Simulation summary

With DFT (PBEsol), we obtain for an ordered alloy formed by replacing 1 out of every 8 N atoms with B in TiN (titanium(III) nitride) (Fm-3m) (neutral Ti8N7B cell of symmetry Fm-3m, in tension along [100], other stresses relaxed) (remark: not checked against measurements; earlier instabilities weren't tested; the pure host has one before its peak) an ideal tensile strength σ_ideal at the first Cauchy stress maximum of 32.8 GPa and an engineering strain corresponding to the ideal tensile strength of 15 %. With RPBE, we obtain for Cl substituting for Cu at the Σ5 (310)[001] symmetric tilt grain boundary in fcc Cu (one Cl atom per 0.20 nm² of boundary, pulled along its normal at 0 K with the lateral lattice held, 40-site bicrystal 3.6 Å across at its narrowest with boundaries 12 Å apart) (remark: not checked against measurements; a rearranged structure's, as its atoms slid first; usually a few % past an instability) an ideal tensile strength (maximum normal stress) of 5.9 GPa. Calculations on an ordered alloy formed by replacing 1 out of every 16 W atoms with Ru in W (wolfram) (Im-3m) (W15Ru (Pm-3m), neutral cell, [100] uniaxial tension with lateral and shear stresses relaxed) with RPBE (remark: not checked against measurements; earlier instabilities weren't tested) yield an ideal tensile strength σ_ideal at the first Cauchy stress maximum of 23.8 GPa, an engineering strain corresponding to the ideal tensile strength of 12.5 % and a change in ideal tensile strength relative to the pure host of -13.0 %. Calculations on Ge (germanium) (P6_3/mmc) (hexagonal-diamond structure, in tension along [10-10], other stresses relaxed) with DFT (r2SCAN) (remark: this method missed its lab check) yield an ideal tensile strength σ_ideal at the first Cauchy stress maximum of 14.6 GPa and an ideal strength to Young's modulus ratio of 0.104. With DFT (r2SCAN), we obtain for NbSi2 (niobium disilicide) (P6_222) (C40 phase, under uniaxial tensile stress along [10-10]) (remark: this method missed its lab check) an ideal tensile strength σ_ideal at the first Cauchy stress maximum of 25.9 GPa and an ideal strength to Young's modulus ratio of 0.075. With RPBE, we obtain for BeSe (beryllium selenide) (F-43m) (under uniaxial tension along [111], all other stress components relaxed) (remark: the same calculation in r2SCAN missed its lab check) an ideal tensile strength σ_ideal at the first Cauchy stress maximum of 10.8 GPa. Calculations on an ordered alloy formed by replacing 1 out of every 16 Ru atoms with Cd in Ru (elemental ruthenium) (P6_3/mmc) (neutral Ru15Cd supercell, space group P-6m2, uniaxial tension along [0001], all other stress components relaxed) with DFT (r2SCAN) (remark: not checked against measurements; run without spin, though a magnetic state lies lower at the highest stress; earlier instabilities weren't tested; the pure host has one before its peak) yield an ideal tensile strength σ_ideal at the first Cauchy stress maximum of 30.0 GPa, an engineering strain corresponding to the ideal tensile strength of 15 % and a change in ideal tensile strength relative to the pure host of -34.1 %. With HSE06 on r2SCAN geometries, we obtain for InP (indium monophosphide) (P6_3mc) (wurtzite, uniaxial tension along [2-1-10], all other stress components relaxed) (remark: the same calculation in r2SCAN missed its lab check) an ideal tensile strength estimated at the r2SCAN peak strain of 12.2 GPa. Calculations on ZrN (Fm-3m) (in tension along [110], other stresses relaxed) with DFT (r2SCAN) (remark: this method missed its lab check; in r2SCAN an instability sets in before the peak) yield an ideal tensile strength σ_ideal at the first Cauchy stress maximum of 45.8 GPa and an ideal strength to Young's modulus ratio of 0.128. Calculations on Co (cobalt metal) (P6_3/mmc) (under uniaxial tension along [2-1-10], all other stress components relaxed) with RPBE (remark: the same calculation in PBEsol missed its lab check; the functionals may not fail in the same way) yield an ideal tensile strength σ_ideal at the first Cauchy stress maximum of 8.93 GPa. Calculations on perfect face-centred cubic Ir (ideal tension perpendicular to (112), 0 K, in-plane lattice held, zero shear strain, minimum-size cell with no slip freedom) with DFT (r2SCAN) (remark: not checked against measurements) yield an ideal tensile strength (maximum normal stress) of 50.7 GPa. With RPBE, we obtain for PtSi (platinum monosilicide) (Pnma) (MnP-type, b < a < c, uniaxial tension along [100], all other stress components relaxed) (remark: the same calculation in r2SCAN missed its lab check; in r2SCAN the structure is unstable, or nearly so, even before it's strained; earlier instabilities weren't tested) an ideal tensile strength σ_ideal at the first Cauchy stress maximum of 8.52 GPa. Calculations on SiO2 (silicon(IV) oxide) (P4_12_12) (α-cristobalite, uniaxial tension along [001], other stresses relaxed) with HSE06 on r2SCAN geometries (remark: the same calculation in r2SCAN missed its lab check; in r2SCAN an instability sets in before the peak) yield an ideal tensile strength estimated at the r2SCAN peak strain of 63.3 GPa. With DFT (r2SCAN), we obtain for an ordered alloy formed by replacing 1 out of every 16 Mo atoms with S in Mo (molybdenum) (Im-3m) (neutral Mo15S supercell, space group P4mm, uniaxial tension along [100], all other stress components relaxed) (remark: not checked against measurements; the cell distorts with no load, and only one orientation of that was followed; earlier instabilities weren't tested) an ideal tensile strength σ_ideal at the first Cauchy stress maximum of 21.1 GPa, an engineering strain corresponding to the ideal tensile strength of 15 % and a change in ideal tensile strength relative to the pure host of -33.3 %. With DFT (r2SCAN), we obtain for ZrC (zirconium(IV) carbide) (Fm-3m) (under uniaxial tension along [100], all other stress components relaxed) (remark: this method missed its lab check; in r2SCAN an instability sets in before the peak) an ideal tensile strength σ_ideal at the first Cauchy stress maximum of 30.7 GPa and an ideal strength to Young's modulus ratio of 0.072. Calculations on Ga substituting for Al at the Σ9 (221)[1-10] symmetric tilt grain boundary in fcc Al (one Ga atom per 0.48 nm² of boundary, pulled along its normal at 0 K with the lateral lattice held, 80-site bicrystal 5.6 Å across at its narrowest with boundaries 14 Å apart) with DFT (PBEsol) (remark: not checked against measurements; a rearranged structure's, as it gave way in part first, so it may depend much on the loading steps; usually a few % past an instability) yield an ideal tensile strength (maximum normal stress) of 9.7 GPa.